DFT results

revTPSS run on ZnMgSr2N (P4/mmm) finished: theoretical energy gap = 0.00 eV
TM run on Pt3Pd3Ta2Mg4 (Pmma), (2,2) superlattice finished: theoretical energy gap = 0.00 eV
r2SCAN meta-GGA run on RuCo3NbTa (P2/m), (1,1) superlattice finished: theoretical energy gap = 0.00 eV
r2SCAN-L run on CuDyOTe (P4/nmm) finished: theoretical energy gap = 0.00 eV
TPSSh run on CsRbKCu3AsP (R3m), 1 + 1 superlattice finished: theoretical energy gap = 1.96 eV
RS-DDH run on CsSbS2 (R3m) finished: theoretical energy gap = 1.34 eV
HSE06 hybrid DFT run on Rh2PtTi4 (R-3m) finished: theoretical energy gap = 0.00 eV
HSE06 hybrid DFT run on FeZr3Hf3Se2 (P-62m), (1,1) superlattice finished: theoretical energy gap = 0.00 eV
DFT (PBEsol) run on PdCuCo10 (P-6m2), (1,1) superlattice finished: theoretical energy gap = 0.00 eV
HSE06 hybrid DFT run on Zn2Mg2SSe3 (Fmm2), (1,1) superlattice finished: theoretical energy gap = 3.04 eV
PBEsol+SOC run on Co2Mn2TiZr (P-4m2), (2,2) superlattice finished: theoretical energy gap = 0.00 eV
SOGGA run on AlAuHf2 (I4/mmm) finished: theoretical energy gap = 0.00 eV
HSE06 hybrid DFT run on IrRuTi2 (Fm-3m) finished: theoretical energy gap = 0.00 eV
rev-vdW-DF2 run on AuF2 (Immm) finished: theoretical energy gap = 0.00 eV
HSE06 hybrid DFT run on CoNbTa (P4/nbm), (2,2) superlattice finished: theoretical energy gap = 0.00 eV
r2SCAN meta-GGA run on Ag2AlFeCl6I2 (P1), 2 + 2 superlattice finished: theoretical energy gap = 1.28 eV
WC run on Mo2SiGe3 (Amm2) finished: theoretical energy gap = 0.00 eV
DFT-LDA run on AlTiW2Ta4 (P4/mmm), (1,1) superlattice finished: theoretical energy gap = 0.00 eV
HSE06 hybrid DFT run on Er2B3C2 (Cmmm) finished: theoretical energy gap = 0.00 eV
HSE06 hybrid DFT run on Sr2Sb2O4BrCl (Pm), (1,1) superlattice finished: theoretical energy gap = 4.43 eV
OFR2 run on TlRbF2 (Pmma), (4,4) superlattice finished: theoretical energy gap = 1.97 eV
DFT (PBEsol) run on ZnCsAs (P6_3/mmc) finished: theoretical energy gap = 0.35 eV
HSE06 hybrid DFT run on RuCo2Cr (I-4m2) finished: theoretical energy gap = 0.00 eV
HSE06 hybrid DFT run on SnPbTe2 (P4/nmm), 4 + 4 superlattice finished: theoretical energy gap = 0.64 eV